compound; system; theory; remark; binding energy E_b of the aluminum 2p3/2 level with respect to the vacuum level of the surface without adsorbates (calibrated to one measured line) [eV]
Al2O3 (amorphous, bare surface); "surface Al atom (bonded to 3 O, and to Cl of the adsorbate; 0.3 Å below the adsorbate-free surface's top heavy atom) beside intact adsorbed SiH2Cl2, at a coverage of 0.90/nm²"; r²SCAN ΔSCF on r²SCAN+rVV10 geometries; "its lab check passed, but had no case like this; one small patch, and a learned potential made the glass; its calibration, in a metal, may not carry over; at best metastable, as a reacted form is lower"; 79.69
bare (10-10) face of AlN; "surface Al atom (bonded to 3 N, and to F of the adsorbate; 0.1 Å above the adsorbate-free surface's top heavy atom; one of 2 alike) beside reacted BF3 (split into BF2 (on Al and N) and F (on Al)), at a coverage of 1.08/nm²"; r²SCAN ΔSCF on r²SCAN+rVV10 geometries; "its lab check passed, but had no case like this; its calibration, in a metal, may not carry over; other products may be lower"; 78.46